formula & case & functional & remark & result \\
\hline
an O vacancy with added 2 F near the interface of amorphous HfO2 on amorphous InGa3Zn2O8 & 1.0 Å into the amorphous HfO2 from interface 1 & TASK & one site in one model; one charge is only metastable; the glass itself may hold the carrier; the same calculation in HSE06 missed its lab check & (+2/0) charge transition level above the VBM of amorphous InGa$_{3}$Zn$_{2}$O$_{8}$ -0.10 eV; (+1/0) charge transition level above the VBM of amorphous InGa$_{3}$Zn$_{2}$O$_{8}$ -0.73 eV \\
V_O with added N near the a-Al$_{2}$O$_{3}$/a-InGa$_{3}$Zn$_{2}$O$_{8}$ interface & in the amorphous Al$_{2}$O$_{3}$, 0.4 Å away from interface 2 & HSE & one site in one model; includes a wider rearrangement of the stack; this method missed its lab check & (+3/+2) charge transition level above the VBM of amorphous InGa$_{3}$Zn$_{2}$O$_{8}$ 1.88 eV; (+2/+1) charge transition level above the VBM of amorphous InGa$_{3}$Zn$_{2}$O$_{8}$ 2.10 eV; (+1/-1) charge transition level above the VBM of amorphous InGa$_{3}$Zn$_{2}$O$_{8}$ 2.65 eV \\